Calculated properties

Crystal  Space group  System  Method  Remark  Result
triclinic Hf3Sn2Se5Te5  P1  Vac_Se (q = 0) (site 2 of 5), 30-site supercell  rVV10  -  N(E) within ~0.4 eV of EF 0.324 states/eV per atom
gold  -  Ru_Au, 1-in-27 replacement  OFR2  -  N(E) within ~0.4 eV of EF 0.443 states/eV per atom
monoclinic Sc5CO5  C2/m  Vac_O (q = 0) (site 1 of 3), 33-site supercell  HSE  -  N(E) within ~0.4 eV of EF 0.172 states/eV per atom
trigonal GaGeSb  P-3m1  -  vdW-DF2  -  N(E) within ~0.4 eV of EF 0.189 states/eV per atom
triclinic NiCu7Zn4  P-1  -  BEEF-vdW  -  N(E) within ~0.4 eV of EF 0.323 states/eV per atom
tetragonal Ta12VMo11C4N12  I4mm  -  rMS-RPBEl  -  N(E) within ~0.4 eV of EF 0.428 states/eV per atom
cubic AuBiAs  P213  -  r2SCAN+D3(BJ)-ATM  -  N(E) within ~0.4 eV of EF 0.418 states/eV per atom
tetragonal Mo4Al3  I4/mmm  Mn_Mo (next to 6 Al and 8 Mo), 1-in-20 replacement  r²SCAN  -  N(E) within ~0.4 eV of EF 0.509 states/eV per atom
Nb5Se2  I4/mmm  -  rVV10  -  N(E) within ~0.4 eV of EF 0.771 states/eV per atom
orthorhombic NiBiTe  Pmn21  -  HSE12s  -  N(E) within ~0.4 eV of EF 0.423 states/eV per atom
A15 V3Ir  -  Pb_Ir, with 25% lead  HSE  -  N(E) within ~0.4 eV of EF 0.623 states/eV per atom
Ba3Zn4Ga2  C2/m  Cd substituting for Zn (next to 2 Ga and 1 Zn), 1 in 12  HSE03  -  N(E) within ~0.4 eV of EF 0.664 states/eV per atom
triclinic Y4AlCl5  P-1  -  GGA-PBEsol  -  N(E) within ~0.4 eV of EF 0.372 states/eV per atom
orthorhombic K2CuPbN6O12  Fmmm  Cu_i (q = 0), 44-site supercell  GGA-PBEsol  doubtful  N(E) within ~0.4 eV of EF 0.148 states/eV per atom; net spin magnetic moment per cell 0.864 μ_B; highest spin moment of any atom 0.189 μ_B
Y3Fe2Ge7  P2/m  neutral Fe interstitial, 24-atom cell  HISS  -  N(E) within ~0.4 eV of EF 0.269 states/eV per atom; spin polarization near the Fermi level -15.54 %; net spin magnetic moment per cell 10.18 μ_B; highest spin moment of any atom 2.449 μ_B
BaPdRhGe2  I-4m2  Au substituting for Pd, 1 in 5  r2SCAN+SOC  -  N(E) within ~0.4 eV of EF 0.604 states/eV per atom
trigonal AgCu8In3  P3m1  Sn_In (next to 3 Ag, 12 Cu and 1 In), 1-in-9 replacement  HISS  -  N(E) within ~0.4 eV of EF 0.218 states/eV per atom
hexagonal PdPtSn  P-62m  Bi_Sn (next to 6 Pd and 3 Pt), 1-in-9 replacement  GGA-PBEsol  -  N(E) within ~0.4 eV of EF 0.273 states/eV per atom
tetragonal ScCrO4  I41/amd  -  r2SCAN+rVV10  -  N(E) within ~0.4 eV of EF 0.309 states/eV per atom; spin polarization near the Fermi level 99.54 %; highest spin moment of any atom 0.866 μ_B
Ca5GaGe2  I4/mcm  In substituting for Ga, 1 in 4  r²SCAN  doubtful: the average over energy may be far from the value at the Fermi level itself, and can even change the other way  N(E) within ~0.4 eV of EF 0.590 states/eV per atom
Mg2VO4  Fd-3m  Zr substituting for Mg, 1 in 8  r²SCAN  -  N(E) within ~0.4 eV of EF 0.236 states/eV per atom; spin polarization near the Fermi level 99.98 %; net spin magnetic moment per cell 6 μ_B; highest spin moment of any atom 1.521 μ_B
tetragonal Sc2ZrZn  P4/mmm  Vac_Zn (q = 0), 32-site supercell  LDA  -  N(E) within ~0.4 eV of EF 1.155 states/eV per atom
tetragonal yttrium platinum borocarbide  I4/mmm  N_C, with 11.1% nitrogen  GGA-PBEsol  -  N(E) within ~0.4 eV of EF 0.316 states/eV per atom
triclinic YCu11Zn  P-1  -  r2SCAN+SOC  -  N(E) within ~0.4 eV of EF 0.355 states/eV per atom
tetragonal Fe6GeSi  P4/mmm  -  N12  -  N(E) within ~0.4 eV of EF 0.984 states/eV per atom; spin polarization near the Fermi level -55.56 %; highest spin moment of any atom 2.138 μ_B
tetragonal Ba2MgAl3Ge4  P-4m2  Vac_Ge (q = 0) (site 2 of 3), 30-site supercell  GGA-PBEsol  -  N(E) within ~0.4 eV of EF 0.310 states/eV per atom
monoclinic Y3RhPd2In2Sn  Cm  -  LDA  -  N(E) within ~0.4 eV of EF 0.650 states/eV per atom
tetragonal CrMnAs  P4/nmm  Fe_Mn, 1-in-8 replacement  optPBE-vdW  -  N(E) within ~0.4 eV of EF 0.945 states/eV per atom; net spin magnetic moment per cell 0.070 μ_B; highest spin moment of any atom 2.679 μ_B
hexagonal Sc10In3Sb3  P-62m  -  HSE  -  N(E) within ~0.4 eV of EF 0.514 states/eV per atom
tetragonal In4SbSe3  I4/mmm  -  MS1  -  N(E) within ~0.4 eV of EF 0.326 states/eV per atom
hexagonal ScInAl  P-6m2  -  optB88-vdW  -  N(E) within ~0.4 eV of EF 0.460 states/eV per atom
monoclinic NbWCN  Cm  O_i (q = 0), 24-site supercell  r²SCAN  -  N(E) within ~0.4 eV of EF 0.193 states/eV per atom